Simulation summary

Compound & System & Theory & Remark & Activation barrier (from the adsorbed state) [eV] & Transition-state energy (relative to the separated reactants) [eV] & Reverse barrier (from the adsorbed products) [eV] & Overall barrier (largest rise from any state to a later one, desorption included) [eV] \\
\hline
α-cristobalite SiO2(101) with 4.9 single silanols per nm² & reaction Si-O-H* + GaMe3 → Si-O-GaMe2* + CH4 (next cycle's ligand exchange; following O-H* + SiCl4 → O-SiCl3* + HCl and then O-SiCl3* + H2O → O-SiCl2(OH)* + HCl and then O-SiCl2(OH)* + H2O → O-SiCl(OH)2* + HCl and then O-SiCl(OH)2* + H2O → O-Si(OH)3* + HCl; the grafted Si is bonded to one O of the surface), 1.63 nm² cell & HSE06-D3(BJ)//r²SCAN+rVV10 with a ωB97M-V cluster correction & r2SCAN+rVV10 missed its lab check on barriers & 0.92 & 0.05 & 1.65 & 0.92 \\